First-principles data

1. TaVSi in #62: r2SCAN formation energy -0.68 eV/atom
2. KVCl6 in #15: r2SCAN+rVV10 formation energy -1.55 eV/atom
3. iridium(VI) oxide (IrO3) in #167: r2SCAN formation energy -0.61 eV/atom
4. Zr3AlC3 in #194: PBEsol formation energy -0.69 eV/atom